According to SCAN+rVV10, CCoFeMnSc (Pmmm) has a magnetic moment per atom of 0.62 Bohr magnetons per atom.
According to optB86b-vdW, Ti3Fe2Pd (P4/mmm) has an electronic DOS in a window of about ±0.2 eV centered on the Fermi energy of 0.701 states/eV per atom.
At the r²SCAN+rVV10 level, a sheet of MoSeTe3W (Pmn21) (2 monolayers) shows a mean nearest-neighbor separation of 2.629 Å, a vertical height h between the lowest and highest atoms of 10.69 Å and a mean interlayer distance of 7.023 Å.
According to DFT-r2SCAN, a (0001) film of AgIn2Ni2 (~10 Å thick, indexed on the ordered crystal's axes) has an electron work function of 4.29 eV.
According to DFT-HSE06, LaAlPb2 (P-3m1) has a calculated band gap Eg of 0.00 eV.
According to SevenNet-l3i5 (machine-learned potential), HfN5NbZr3 (Imm2) has a mean atomic volume of 11.9 A^3/atom.
According to PET-OMat-S (machine-learned potential), Ag2CdGeS4 (Pna21) has a ΔHf of -0.36 eV per atom.
At the DFT (LDA) level, Cu9GeZn2 (P4/mmm) shows an electronic DOS in a window of about ±0.4 eV centered on the Fermi energy of 0.281 states/eV per atom.
According to DFT-r2SCAN, Cu5PdY6 (Cmmm) has a length of lattice vector a of 4.899 Å, a cell parameter along the b axis of 14.71 Å, a c-axis length of 6.959 Å, a mass density of 6.340 g/cm³, a mean nearest-neighbor separation of 2.979 Å and a minimum interatomic distance of 2.971 Å.
At the TM level, As4Pd3Sr2Ti (P-4m2) (remark: doubtful: it includes the strain energy of another functional's geometry) shows a ΔHf of -0.84 eV per atom.
At the r²SCAN+rVV10 level, a neutral silicon monovacancy (V_{Si}) (site 2 of 2) in Ge3Si2Sn (P-4m2) (24-atom cell, chemical potentials of the pure elements) (remark: doubtful: it includes the strain energy of another functional's geometry) shows a defect formation energy of 1.85 eV.
At the r²SCAN+SOC level, CoSiTa4 (P4/mcc) shows an electronic DOS in a window of about ±0.4 eV centered on the Fermi energy of 0.690 states/eV per atom.
According to DFT-PBEsol, the (100) surface of SrCa2Zn2 (Cmmm) (4.4 Å film) has a calculated band gap Eg of 0.00 eV.
At the DFT-PBEsol level, a neutral calcium monovacancy (V_{Ca}) in Ca2Ga3SiZn4 (P-4m2) (30-atom supercell) (remark: doubtful) shows an electronic DOS in a window of about ±0.4 eV centered on the Fermi energy of 0.338 states/eV per atom.
According to DFT-PBEsol, the (001) surface of ZrBi (P4/nmm) (6.3 Å film) has a specific surface energy of 0.34 J m-2.
At the HISS level, a substitutional phosphorus impurity at the oxygen site (P_{O}) (5-fold site) in O4Sr2Zr (Pbam) (1/16 substitution) shows a calculated max. energy gap near EF of 2.122 eV, a calculated E_LUMO − E_HOMO of 2.122 eV, a net magnetic moment of the simulation cell (spin only) of 1 μB and a highest spin magnetic moment among all atomic sites of 0.571 μB.